With r²SCAN, we obtain for HfNiGe2 [P4/nmm] a density of states N(E) averaged over approximately EF ± 0.2 eV of 0.561 states/eV per atom, a modulus of rigidity (Hill average) of 75.08 GPa, an isotropic Young's modulus in the Voigt–Reuss–Hill (VRH) scheme of 190.2 GPa, an elastic stiffness constant C11 of 221.4 GPa, an elastic stiffness constant C12 of 83.58 GPa and an elastic stiffness constant C13 of 104.8 GPa.
Calculations on a (1 0 0) slab of Ca2Pd2Au3 [C2/m] (slab thickness = 13.4 Å) with HSE yield a density of states N(E) averaged over approximately EF ± 0.2 eV of 0.267 states/eV per atom.
Calculations on a (010) film of NiCu2Al2 (~7 Å slab cut parallel to {001} of the tetragonal parent structure, with In occupying the outermost Al sites) with LDA (remark: doubtful) yield a density of states N(E) averaged over approximately EF ± 0.2 eV of 0.418 states/eV per atom.
Calculations on a (1 0 1) slab of Nb2Ni [I4/mcm] (slab thickness = 11.4 Å) with HSE yield a density of states N(E) averaged over approximately EF ± 0.2 eV of 0.777 states/eV per atom.
Calculations on a (0 0 1) slab of IrIn2O6 [Pnnm] (slab thickness = 13.1 Å) with HISS+SOC yield a density of states N(E) averaged over approximately EF ± 0.2 eV of 0.194 states/eV per atom.
Calculations on a (1 0 1) slab of BaMg [P4/mmm] (slab thickness = 12.1 Å) with rMS-RPBEl yield a density of states N(E) averaged over approximately EF ± 0.2 eV of 1.036 states/eV per atom.
Calculations on a (110) film of VRu (about 8 Å thick, with iron in place of the outermost ruthenium) with GGA-PBEsol (remark: doubtful) yield a density of states N(E) averaged over approximately EF ± 0.2 eV of 1.033 states/eV per atom, a spin polarization around the Fermi energy of 21.68 % and a maximum site-projected spin moment of 1.033 μB.
Calculations on NbPdGa [I4mm] with HISS yield a density of states N(E) averaged over approximately EF ± 0.2 eV of 0.316 states/eV per atom and a mean Fermi velocity ⟨vF⟩ of 6.181 10⁵ m/s.
With r²SCAN, we obtain for a (1 1 0) slab of Sc2RuCo [Fm-3m] (slab thickness = 11.0 Å) a density of states N(E) averaged over approximately EF ± 0.2 eV of 0.765 states/eV per atom.
Calculations on a (001) film of MgY2Se3 (thickness t ≈ 9 Å (ordered-cell indices), Sc substitution at the outermost Y sites) with LDA yield a density of states N(E) averaged over approximately EF ± 0.2 eV of 0.681 states/eV per atom.
Calculations on Ti3MoRh [Cmcm] with HSE12s yield a density of states N(E) averaged over approximately EF ± 0.2 eV of 0.819 states/eV per atom.
With GGA-PBEsol, we obtain for a (100) film of CoPt2Ni4 (thickness t ≈ 8 Å (ordered-cell indices), Fe substitution at the outermost Pt sites) a density of states N(E) averaged over approximately EF ± 0.2 eV of 1.331 states/eV per atom, a spin polarization around the Fermi energy of -68.28 % and a maximum site-projected spin moment of 2.942 μB.
Calculations on a (1 0 0) slab of Sb4SeTe5 [Imm2] (slab thickness = 6.5 Å) with r²SCAN+D4 yield a density of states N(E) averaged over approximately EF ± 0.2 eV of 0.385 states/eV per atom.
Calculations on a (0 0 1) slab of IrRh2 [I41/amd] (slab thickness = 17.1 Å) with GGA-PBEsol yield a density of states N(E) averaged over approximately EF ± 0.2 eV of 1.304 states/eV per atom.
With r²SCAN, we obtain for Pt8Te [I4/mmm] a density of states N(E) averaged over approximately EF ± 0.2 eV of 0.902 states/eV per atom.
With r²SCAN, we obtain for RhAg8 [I4/mmm] a density of states N(E) averaged over approximately EF ± 0.2 eV of 0.360 states/eV per atom.
With LDA, we obtain for a (1 0 0) slab of CaFeNiSi2 [I-4m2] (slab thickness = 11.6 Å) a density of states N(E) averaged over approximately EF ± 0.2 eV of 0.742 states/eV per atom, a spin polarization around the Fermi energy of -10.24 % and a maximum site-projected spin moment of 1.594 μB.
With WC, we obtain for a (0001) slab of In2Te [P-3m1] (slab thickness = 22.1 Å) a density of states N(E) averaged over approximately EF ± 0.2 eV of 0.323 states/eV per atom.
With GGA-PBEsol, we obtain for a (1 0 0) slab of Ba3IrO7 [P4/mbm] (slab thickness = 11.6 Å) a density of states N(E) averaged over approximately EF ± 0.2 eV of 0.628 states/eV per atom, a spin polarization around the Fermi energy of 66.05 % and a maximum site-projected spin moment of 0.519 μB.
Calculations on a (10-10) slab of ScPtNiGa [P63mc] (slab thickness = 10.8 Å) with HSE yield a density of states N(E) averaged over approximately EF ± 0.2 eV of 0.387 states/eV per atom.
Calculations on a (110) film of MgNi2Ga (approximately 8 Å thick) with GGA-PBEsol (remark: doubtful) yield a density of states N(E) averaged over approximately EF ± 0.2 eV of 0.487 states/eV per atom.
Calculations on a (0 1 0) slab of PdCu4 [C2/m] (slab thickness = 7.3 Å) with r²SCAN+rVV10 yield a density of states N(E) averaged over approximately EF ± 0.2 eV of 0.313 states/eV per atom.
Calculations on a (0001) film of Sc2Ni6Si (thickness: approx. 11 Å, indexing: ordered cell) with HSE yield a density of states N(E) averaged over approximately EF ± 0.2 eV of 0.209 states/eV per atom.
With r²SCAN+D3(BJ), we obtain for the (100) surface of IrPd2Zn5 [I4/mmm] (3.9 Å film) (remark: doubtful) a density of states N(E) averaged over approximately EF ± 0.2 eV of 0.463 states/eV per atom.